[LAK] Mn3O4 in I41/amd: cell parameter a = 5.814 Å, lattice constant c = 9.530 Å [expt.: a = 5.75, c = 9.42 Å (tetragonal)]